With DFT (r2SCAN), we obtain for melt-quenched amorphous Hf₀.₇₃Si₀.₁₅Al₀.₁₂O₀.₉₁N₀.₆₈₇ (remark: a learned potential made the glass) a static relative permittivity of 19.5.

With r2SCAN with HSE06's shift, we obtain for melt-quenched amorphous (La₂O₃)₀.₅₆₂(HfO₂)₀.₄₃₈ (remark: a learned potential made the glass) a calculated Tauc gap of 5.16 eV and a refractive index at 633 nm of 2.073.

Calculations on amorphous Zr90Ge5Te5 oxide with r2SCAN with HSE06's shift (remark: a learned potential made the glass) yield a calculated Tauc gap of 4.75 eV and a refractive index at 633 nm of 2.157.

Calculations on melt-quenched amorphous Al₀.₅₅Si₀.₄₅O₁.₀₈₉N₀.₄₂₄ with r2SCAN with HSE06's shift (remark: a learned potential made the glass) yield a calculated Tauc gap of 5.19 eV and a refractive index at 633 nm of 1.740.

With DFT (r2SCAN), we obtain for a-W₇₄Cu₂₆ (remark: a learned potential made the glass) a ρ of 16.65 g/cm³, an average coordination number of 12.5, a mean bond distance of 2.791 angstrom and an energy of formation ΔEf of 0.451 eV per atom.

With DFT (r2SCAN), we obtain for melt-quenched amorphous (TiO₂)₀.₇₅₈(La₂O₃)₀.₂₄₂ (remark: a learned potential made the glass) a static relative permittivity of 27.0.

Calculations on melt-quenched amorphous (HfO₂)₀.₅₇₄(ZrO₂)₀.₄(Al₂O₃)₀.₀₂₆ with r2SCAN+rVV10 (remark: a learned potential made the glass) yield a ρ of 7.628 g/cm³, a Young's modulus of elasticity of 145 GPa, a mean cationic coordination number ⟨CN⟩ of 6.40, a mean bond distance of 2.108 angstrom and an energy of formation ΔEf of -3.68 eV per atom.

With r2SCAN with HSE06's shift, we obtain for melt-quenched amorphous Al₀.₈₂La₀.₁Y₀.₀₈O₀.₈₇₉N₀.₄₁₄ (remark: a learned potential made the glass) a refractive index at 633 nm of 1.896.

Calculations on melt-quenched amorphous (SnO₂)₀.₄₅₂(In₂O₃)₀.₁₉(SiO₂)₀.₃₅₇ with DFT (r2SCAN) (remark: a learned potential made the glass) yield a static relative permittivity of 11.2.

Calculations on melt-quenched amorphous Si₂₄As₃₀Te₂₆Se₂₀ with DFT (r2SCAN) (remark: a learned potential made the glass) yield a static relative permittivity of 11.1.

Calculations on melt-quenched amorphous Ge₁₀Sb₂₈Se₄₂S₂₀ with r2SCAN+rVV10 (remark: a learned potential made the glass) yield a ρ of 4.510 g/cm³, a Young's modulus of elasticity of 17.5 GPa, an average coordination number of 2.52, a mean bond distance of 2.505 angstrom and an energy of formation ΔEf of -0.217 eV per atom.

Calculations on melt-quenched amorphous (HfO₂)₀.₄₉₇(La₂O₃)₀.₁₉₁(TiO₂)₀.₂₂₉(Sc₂O₃)₀.₀₈₃ with DFT (r2SCAN) (remark: a learned potential made the glass) yield a static relative permittivity of 21.1.

Calculations on melt-quenched amorphous (BaO)₀.₅(HfO₂)₀.₃₄(ZrO₂)₀.₁₆ with r2SCAN with HSE06's shift (remark: a learned potential made the glass) yield a calculated Tauc gap of 5.19 eV and a refractive index at 633 nm of 1.940.

With r2SCAN with HSE06's shift, we obtain for melt-quenched amorphous (Al₂O₃)₀.₄₈₁(ZrO₂)₀.₄(HfO₂)₀.₁₁₉ (remark: a learned potential made the glass) a calculated Tauc gap of 5.51 eV and a refractive index at 633 nm of 1.877.

Calculations on melt-quenched amorphous Ge₃₃.₅Se₆₆.₅ with hybrid DFT (HSE06) (remark: a learned potential made the glass) yield a calculated bandgap without tail states of 2.17 eV.

With DFT (r2SCAN), we obtain for amorphous Sn31Ge28In22Ga19 oxide (remark: a learned potential made the glass) a static relative permittivity of 12.3.

Calculations on amorphous In50Zn44Zr6 oxide with r2SCAN+rVV10 (remark: a learned potential made the glass) yield a ρ of 6.338 g/cm³, a Young's modulus of elasticity of 104 GPa, a mean cationic coordination number ⟨CN⟩ of 5.05, a mean bond distance of 2.097 angstrom and an energy of formation ΔEf of -1.82 eV per atom.

Calculations on melt-quenched amorphous Ge₃₅Sb₁₆Te₄₉ with DFT (r2SCAN) (remark: a learned potential made the glass) yield a static relative permittivity of 37.3.

Calculations on melt-quenched amorphous Ge₁₆As₉P₇Se₆₈ with r2SCAN+rVV10 (remark: a learned potential made the glass) yield a ρ of 4.124 g/cm³, a Young's modulus of elasticity of 15.6 GPa, an average coordination number of 2.48, a mean bond distance of 2.374 angstrom and an energy of formation ΔEf of -0.0973 eV per atom.

With r2SCAN with HSE06's shift, we obtain for melt-quenched amorphous (HfO₂)₀.₆₇₅(La₂O₃)₀.₁₈₃(BaO)₀.₁₄₂ (remark: a learned potential made the glass) a calculated Tauc gap of 5.34 eV and a refractive index at 633 nm of 2.022.

With r2SCAN with HSE06's shift, we obtain for amorphous Al33La30Hf28Zr9 oxide (remark: a learned potential made the glass) a calculated Tauc gap of 5.65 eV and a refractive index at 633 nm of 1.972.

Calculations on glassy silicon aluminum magnesium boron oxynitride (Al/(Si+Al+Mg+B) = 0.15, Mg/(Si+Al+Mg+B) = 0.13, B/(Si+Al+Mg+B) = 0.11, N/(N+O) = 0.61) with r2SCAN with HSE06's shift (remark: a learned potential made the glass) yield a calculated Tauc gap of 4.96 eV and a refractive index at 633 nm of 1.831.

Calculations on melt-quenched amorphous Ge₂₆As₁₇Te₃₉Se₁₈ with r2SCAN+rVV10 (remark: a learned potential made the glass) yield a ρ of 5.052 g/cm³, a Young's modulus of elasticity of 21.9 GPa, an average coordination number of 2.72, a mean bond distance of 2.564 angstrom and an energy of formation ΔEf of 0.00295 eV per atom.

Calculations on melt-quenched amorphous Ge₁₈Si₁₁As₂₇Se₄₄ with r2SCAN+D3 (remark: a learned potential made the glass) yield a per-atom formation energy of -0.124 eV per atom.